When MgBeSi2As4 [I-4] is calculated with DFT-r2SCAN (remark: signs depend on the cell's orientation), the piezoelectric stress constant (e$_{14}$) is 0.02 C m⁻², the piezoelectric stress constant (e$_{15}$) is 0.05 C m⁻², the piezoelectric stress constant (e$_{31}$) is 0.00 C m⁻² and the piezoelectric stress constant (e$_{36}$) is 0.05 C m⁻². We ran HSE06+SOC on electrons in ZnZrNb2O8 [P2] and found that its maximum power factor divided by relaxation time at 300 K is 14 ×10¹⁰ W/(m K² s), its maximum power factor divided by relaxation time at 600 K is 25 ×10¹⁰ W/(m K² s) and its maximum power factor divided by relaxation time at 900 K is 29 ×10¹⁰ W/(m K² s).